Calculated properties

La4GeAs2 (I-42d), In substituting for Ge, 1 in 4
functional: PET-MAD-S 1.6 (machine-learned potential)
substitution energy: 1.42 eV

Co₁₂NbTa₃ (No. 187)
functional: r2SCAN+rVV10
density of electronic states g(E) within roughly 0.4 eV on either side of the Fermi level: 0.858 states/eV per atom

Ni3Sn2 (R-3m)
functional: DFT-PBEsol
E_f: -0.28 eV per atom
lab value: Ni3Sn2 (phase not stated): formation enthalpy -157 kJ/mol (298 K)

Pb₄S₃Se (No. 65), Bi-on-Pb substitution (next to 5 S and 1 Se), 1/16 substitution
functional: DFT-r2SCAN
lattice parameter a: 8.569 Å
unit cell dimension b: 12.05 Å
lattice parameter c: 4.231 Å
⟨dNN⟩ (dopant site, 6-fold coordination): 2.912 Å
relative change in volume per atom: -0.150 %

BiSc₄Te₃ (No. 139), Pb-on-Bi substitution, 1/4 substitution
functional: DFT-PBEsol
substitution energy: 0.41 eV

Co₅Ir (No. 189)
functional: DFT-HSE06
remark: doubtful: it includes the strain energy of another functional's geometry
E_f: 0.05 eV per atom

L21 MgNi₂Sb, (110)-oriented surface, 6.5 Å thick
functional: DFT-r2SCAN
⟨dNN⟩: 2.570 Å
separation of the film's two opposite outermost atomic planes: 4.770 Å
minimum nearest-neighbour distance: 2.468 Å

ZnO (zinc oxide) (No. 61), (100)-oriented surface, 8.2 Å thick
functional: DFT-HSE06
ionisation energy: 6.44 eV
lab value: ZnO (P63mc): ionisation energy 8 eV (approximate)

La₅SnTe₄ (No. 87), Y-on-La substitution (next to 1 Sn and 5 Te), 1/15 substitution
functional: MACE-MPA-0 (machine-learned potential)
substitution energy: 0.50 eV

CoRu₅ (No. 155), (10-10)-oriented surface, 4.0 Å thick
functional: DFT-PBEsol
work function Φ: 4.55 eV

KPtF₆ (potassium hexafluoroplatinate(V)) (No. 148)
functional: DFT (LDA)
remark: doubtful: it includes the strain energy of another functional's geometry
E_f: -2.04 eV per atom

Ni₂Si₂Y₃ (No. 71), (010)-oriented surface, 6.1 Å thick
functional: DFT (LDA)
remark: doubtful: it includes the strain energy of another functional's geometry
surface energy γ: 1.71 J/m^2

WCr2 (P63/mmc), (10-10) surface, 4.1 Å film
functional: HISS
calculated Eg: 0.00 eV

Ba₂CoGa₄Ni (No. 2)
functional: r2SCAN+rVV10
remark: doubtful: it includes the strain energy of another functional's geometry
E_f: -0.37 eV per atom

BaPd2P4 (I4/mmm), (100) surface, 6.8 Å film
functional: DFT-r2SCAN
surface energy γ: 0.57 J/m^2

CuInSn, (101) thin film, ≈11-Å-thick layer, film plane {111} in the underlying cubic frame
functional: DFT (LDA)
remark: doubtful
density of electronic states g(E) within roughly 0.2 eV on either side of the Fermi level: 0.372 states/eV per atom